Computed values

When fluorine substituting for oxygen in amorphous InGaZnO4 with a low density of 4.75 g/cm³ is calculated with DD-PBE0 (remark: a learned potential made the glass; not checked against measurements; some of its traps are shallow in r2SCAN, and may ionise in a larger cell), the spread (1σ) of the +1/-1 defect transition level over sites is 0.26 eV. When H interstitial in amorphous In-Ga-O (In:Ga = 3:1) is calculated with HSE06 (relaxed in HSE06) (remark: a learned potential made the glass; not checked against measurements; the RPA puts such levels lower in energy; some of its traps are shallow in r2SCAN, and may ionise in a larger cell), the spread (1σ) of the +1/-1 defect transition level over sites is 0.22 eV, the standard deviation of the (+1/-1) charge transition level over sites, after any downhill hop in each charge state is 0.19 eV and the site-to-site standard deviation of the charge transition level ε(+1/-1) with the -1 state restricted to the hydride is 0.20 eV. When O interstitial in amorphous In-Zn-O (In:Zn = 5:1) is calculated with DD-PBE0 (remark: a learned potential made the glass; not checked against measurements, and a related check on crystals missed), the spread (1σ) of the 0/-2 defect transition level over sites is 0.16 eV and the SD over sites of the (0/-2) CTL above the VBM is 0.21 eV. We ran r2SCAN on N on O's site in amorphous In-Ga oxide (In:Ga = 1:1) (remark: a learned potential made the glass; not checked against measurements, and a related check on crystals missed; a single hole may be bound too weakly) and found that its spread (1σ) of the +1/0 defect transition level over sites is 0.52 eV, its spread (1σ) of the 0/-1 defect transition level over sites is 0.34 eV, its SD over sites of the (+1/0) CTL above the VBM is 0.55 eV and its SD over sites of the (0/-1) CTL above the VBM is 0.31 eV.